We ran harmonic transition-state theory on RPBE//rev-vdW-DF2 on the reaction Ti(N(CH3)2)3(Cp)* → Ti(cyclo[CCHCHCHCH])(N(CH3)2)3* + H* on Si-terminated C54-TiSi2(111) precovered with 13.2 H per nm² (1.82 nm² cell) (remark: the layer has a lower arrangement that the search missed; the surface itself rearranges; counts from the reactant's rearranged layer; the top may be too high, as its layer is in a higher form than the reactant's; the search may have missed a lower arrangement of the layer; may include a further rebuilding of the surface; may be too fast, as any rise to the separated fragments isn't counted) and found that its common logarithm of the reaction probability per surface collision from the gas phase at 300 °C, layer blocking not included is -33.5.